First-principles data

## (221)-oriented B20 osmium monosilicide surface
r2SCAN meta-GGA results
remark: may be polar
surface energy: 2.54 J/m2

## FeCo5Ga4 (P4/mmm)
r2SCAN meta-GGA results
largest atomic moment: 3.09 μB
magnetisation: 0.51 T
size of the spin polarisation at Fermi level: 5 %
lead of parallel spins over the best other order: 118 meV per magnetic atom

## TiV2O4 (Imma, #74)
r²SCAN+U results
density: 4.57 g/cm³
energy above competing phases: 65 meV/atom

## YS2 (P21/c)
r2SCAN meta-GGA results
net moment: 0.00 μB/atom

## Hg2Cd2ZnSe5 (I-4m2, #119)
GW (G0W0 from r²SCAN) results
calculated band gap: 0.72 eV

## (001)-oriented ScInS3 surface (I41/amd, #141)
r2SCAN meta-GGA results
surface energy: 0.41 J/m2

## Hf2NbTe2 (I4/mmm, #139)
vdW-DF3-opt2 results
net moment: 0.00 μB/atom

## (151)-oriented Sr2Zn3Sn6 surface (Cmcm, #63)
r2SCAN meta-GGA results
work function: 3.78 eV

## spinel nickel orthogermanate
HSE06 hybrid DFT results
calculated band gap: 3.94 eV

## Mg2ZnP2 (P3m1, #156)
r2SCAN meta-GGA results
volume: 18.3 Å³/atom

## CaPo (Fm-3m)
derived from the RPA on a second structure type (on r²SCAN's orbitals) results
absolute RPA energy difference from the zinc-blende form: 297 meV per atom

## CsPt2S3 (R-3m, #166)
r2SCAN meta-GGA results
bulk modulus: 35 GPa

## lanthanum gallium oxide (Pcca, #54)
r²SCAN+rVV10 results
calculated band gap: 4.41 eV
lab value: LaGaO3 (orthorhombic perovskite, Pnma): band gap 4.4 eV

## Ta3GaC2 (P63/mmc, #194)
r2SCAN meta-GGA results
net moment: 0.00 μB/atom

## (211)-oriented Cu3Ru4O12 surface (Im-3, #204)
r2SCAN meta-GGA results
surface energy: 1.51 J/m2

## K2NaAlO3 (C2/m, #12)
r2SCAN meta-GGA results
shear modulus: 15 GPa
Young's modulus: 40 GPa

## (331)-oriented Ga8BiAs7 surface (F-43m, #216)
r2SCAN meta-GGA results
surface energy: 0.78 J/m2

## (110)-oriented Ti2VIn surface (Fm-3m, #225)
r2SCAN meta-GGA results
work function: 4.34 eV

## (101)-oriented Au2GaAlS4 surface (I-4, #82)
r2SCAN meta-GGA results
surface energy: 0.15 J/m2

## Hf2Zr6Pd3Ag (P4/mmm, #123)
r2SCAN meta-GGA results
density: 9.14 g/cm³
energy above competing phases: -2 meV/atom
cohesive energy: 5.57 eV/atom
states at Fermi level: 0.58 per eV per atom

## FePd6Bi (P4/mmm), (113) surface
r2SCAN meta-GGA results
surface energy: 1.31 J/m2

## Tl3PaF8 (Pm-3m, #221), gap: HSE06, wavelength: 589, thickness: 500
r²SCAN with independent particles and HSE06's gap, at 589 nm results
refractive index at 589 nm, if that lies below the direct gap: 1.81
birefringence at 589 nm, if that lies below the direct gap: 0.000

## MgBe2N2 (P-3m1, #164)
r2SCAN meta-GGA results
shear modulus: 182 GPa
Young's modulus: 418 GPa

## Al2GeTe (I-42d)
r²SCAN+rVV10 results
energy of formation: -0.25 eV/atom